Simulation summary

W2TaN3 (11-20) surface (space group P-6m2, hexagonal), 5.8 Å film / r2SCAN+SOC (remark: doubtful: it includes the strain energy of another functional's geometry) / γ_surf 2.16 J m-2